DFT results

DD-PBE0 on HSE06 geometries predicts that V$_\text{N}$ in wurtzite AlN (charge -2, spin 1/2, about Cs symmetry, nucleus: Al with 4 N at 1.87 to 1.91 Å, 3.35 Å from the atom with the most spin, mean of 2 alike) (remark: the isotropic part lacks core polarization) has an isotropic ²⁷Al HFCC of 13.1 MHz and a b(²⁷Al) = (A$_{∥}$ − A$_{iso}$)/2 of 0.86 MHz.
r2SCAN on HSE06 geometries predicts that V$_\text{O}$ in θ-Al$_{2}$O$_{3}$ (charge +1, spin 1/2, on the O site with 3 Al at a mean 1.83 Å, about Cs symmetry, nucleus: Al with 3 O at 1.74 to 1.77 Å, with the most spin) (remark: this charge is never the stable one; the isotropic part lacks core polarization) has an isotropic ²⁷Al HFCC of 463 MHz and a b(²⁷Al) = (A$_{∥}$ − A$_{iso}$)/2 of 27.8 MHz.